Calculated properties

- Ti2GeSi3 (Pmm2), (110) surface, 4.5 Å film: optPBE-vdW work function Φ 4.10 eV
- hafnium vanadium carbide Hf4VC5, (001) slab, about 11 Å thick ({100} on the underlying cubic axes), with Si for the outermost C: mBEEF work function Φ 4.55 eV
- SrRh2Zn (R-3m), (11-20) surface, 10.9 Å film: PBEsol work function Φ 3.86 eV
- intermetallic Tb2Ni2Sn (P4/mbm, tetragonal), (100) face, 3.6 Å film: r2SCAN work function Φ 2.77 eV